Computed values

At the ωB97M-V/SMD//B3LYP-D4 level, Ga–As bond cleavage in Ga(OH)2(H2O)-AsH2 (a cluster model of GaAs) by H3PO4 in aqueous solution (extra explicit waters: 3, etchant: 1 M, path: new group binds to the metal first) (remark: this method missed its lab check; includes the metal's uptake of water; the metal may hold too few waters) shows a ΔE_elec of the product complex vs. separated reactants of -79.9 kJ mol⁻¹.